DFT results

tetragonal Au1 Nb1 Zr2 [P4/mmm, No. 123], neutral Nb-site vacancy, relative to the pure elements, supercell of 32 atoms | r2SCAN+D3(BJ)-ATM | defect formation energy 1.76 eV
tetragonal La2 Pt2 Sc1 [P4/mbm, No. 127], Zn atom occupying a Pt lattice site, 1 in every 12 substituted | r²SCAN | lattice parameter a 7.760 Å | unit-cell edge length c 4.158 Å | average bond length at the dopant site (9 nearest neighbors) 3.103 Å | lattice volume change on a per-atom basis 0.459 %
hexagonal Co1 Ga3 Zr2 [P6₃/mmc, No. 194] | r²SCAN | enthalpy of formation -0.52 eV/atom
Fe2Co3Pt5 [P4/mmm], (110) surface, 5.7 Å film | EAM (force field) | specific surface energy 2.60 J m-2
tetragonal In1 Mg4 Pd3 [P4/mmm, No. 123], neutral In antisite on the Pd site (site 1 of 3), calculated in a cell of 32 atoms | rMS-RPBEl | mean density of states in a window of roughly ±0.4 eV centred on EF 0.319 states/eV per atom
rhombohedral ordered MnSi₀.₇₅Ge₀.₂₅ [R3, No. 146] | PBEsol+DMFT | computed energy gap 0.00 eV
monoclinic B1 Ga3 In1 N1 P4 [Cm, No. 8] | OFR2 | computed energy gap 0.23 eV
monoclinic As1 Cu1 F5 [C2/c, No. 15] | HSEsol (remark: not the ground state) | computed energy gap 3.86 eV
(110)-oriented tetragonal ordered Cd₀.₅Hg₀.₅S surface [I4̄2d, No. 122], film thickness 6.2 Å | r²SCAN (remark: doubtful: this method may have relaxed the cell to another structure than the given one) | valence band maximum below the vacuum level 5.99 eV
tetragonal ytterbium orthovanadate (YbVO₄) [I4₁/amd, No. 141], (110) surface, film thickness 9.9 Å | GGA-PBEsol | mean NN distance 1.792 Å | slab thickness d between the centres of the outermost atoms 9.447 Å | shortest nearest-neighbor distance 1.695 Å
Mn3P [I-4], (110) surface, 12.4 Å film | GGA-PBEsol (remark: doubtful) | workfunction 4.52 eV
hexagonal Ba1 Hf3 N4 [P6₃/mmc, No. 194], Bi atom occupying a Hf lattice site (site 2 of 2), 1 in every 18 substituted | r2SCAN+SOC | mean density of states in a window of roughly ±0.4 eV centred on EF 0.251 states/eV per atom
(100)-oriented tetragonal Cd1 Hg4 Se2 Te3 surface [I4̄m2, No. 119], film thickness 9.0 Å | HSE (remark: doubtful: it includes the strain energy of another functional's geometry) | specific surface energy 0.14 J m-2
tetragonal Al1 Mo14 W1 [P4/mmm, No. 123], neutral Mo-site vacancy (site 1 of 5), calculated in a cell of 32 atoms | HSE | mean density of states in a window of roughly ±0.4 eV centred on EF 0.531 states/eV per atom
orthorhombic ordered In₀.₇₅Al₀.₂₅As [Amm2, No. 38] | r²SCAN | crystal density 5.167 g cm⁻³ | mean NN distance 2.549 Å | lattice parameter a 4.245 Å | lattice parameter b 8.487 Å | unit-cell edge length c 11.97 Å | average distance from As to its 4 nearest neighbors 2.598 Å
trigonal Ga2 Ni1 Rh3 [P3̄m1, No. 164] | GGA-PBEsol | isotropic aggregate VS 2.578 km s⁻¹ | Debye temperature from elastic wave velocities 367.5 K
(100)-oriented tetragonal Ca1 Ge2 Mn1 Ru1 surface [I4̄m2, No. 119], film thickness 6.0 Å | PET-OMat-S (machine-learned potential) | specific surface energy 1.39 J m-2
rhombohedral Cd3 Hg1 S2 Te2 [R3m, No. 160], Bi atom occupying a Te lattice site (next to 1 Cd and 3 Hg), 1 in every 8 substituted | r2SCAN+D3(BJ) (remark: doubtful: the moment doesn't fit the electron count, so bands are partly filled on this k-mesh) | net spin magnetic moment per cell 0.630 μ_B | largest local magnetic moment (spin contribution) 0.151 μ_B
orthorhombic C5 Y4 [Pbam, No. 55], Hf atom occupying an Y lattice site (5-fold site), 1 in every 16 substituted | GGA-PBEsol (remark: doubtful: the cells may differ in a second way, such as a distortion that only some of them made, so their differences needn't come from the stated change) | mean density of states in a window of roughly ±0.4 eV centred on EF 0.308 states/eV per atom
tetragonal Li1 Na1 Po1 [P4/nmm, No. 129], Zn atom occupying a Li lattice site, 1 in every 8 substituted | optB88-vdW (remark: doubtful: it includes the strain energy of another functional's geometry) | substitutional energy 2.10 eV
PtGaSi [P4/nmm], (100) surface, 10.2 Å film | GGA-PBEsol | computed energy gap 0.00 eV
Sn [Pa-3], (110) surface, 6.4 Å film | HSE | computed energy gap 0.00 eV; vs experiment: bulk Sn (α): band gap 0.0 eV (300 K, direct)
tetragonal In1 Sn1 Zr2 [P4/mmm, No. 123], neutral Sn-site vacancy, relative to the pure elements, supercell of 32 atoms | GGA-PBEsol | defect formation energy 2.61 eV
(110)-oriented cubic Ag1 Au1 Ca1 Sr1 surface [F4̄3m, No. 216], film thickness 7.9 Å | HISS | mean density of states in a window of roughly ±0.2 eV centred on EF 0.570 states/eV per atom
tetragonal Sc4 Zn1 Zr1 [P4/mmm, No. 123] | HSE | mean density of states in a window of roughly ±0.2 eV centred on EF 0.761 states/eV per atom
hexagonal perovskite Ba₅Ta₄O₁₅, Y atom occupying a Ba lattice site (site 1 of 3), 1 in every 5 substituted | r²SCAN | lattice parameter a 5.783 Å | unit-cell edge length c 11.70 Å | average bond length at the dopant site (12 nearest neighbors) 2.773 Å | lattice volume change on a per-atom basis -2.092 %
TiRhZn [P-3m1], (11-20) surface, 8.7 Å film | HSE | mean density of states in a window of roughly ±0.2 eV centred on EF 0.463 states/eV per atom
(112̄0)-oriented rhombohedral Ga1 N1 Ti2 surface [R3m, No. 160], film thickness 4.4 Å | BEEF-vdW | mean density of states in a window of roughly ±0.2 eV centred on EF 0.584 states/eV per atom
Fr5AuBr4 [Fmmm], S substituting for Br (site 2 of 2), 1 in 12 | r2SCAN0 | computed largest energy gap near the Fermi level 2.696 eV | computed electronic gap between occupied and empty levels 0.000 eV | net spin magnetic moment per cell 1 μ_B | largest local magnetic moment (spin contribution) 0.955 μ_B
(100)-oriented orthorhombic In1 Zr5 surface [Cmmm, No. 65], film thickness 4.4 Å | HSE12s | computed energy gap 0.00 eV
orthorhombic Hg2 Mg1 S3 [Cmc2₁, No. 36] | SevenNet-0 (machine-learned potential) | bulk elastic modulus 49 GPa
YScN2 [P2/m] | HSE | computed largest energy gap near the Fermi level 0.979 eV | computed electronic gap between occupied and empty levels 0.979 eV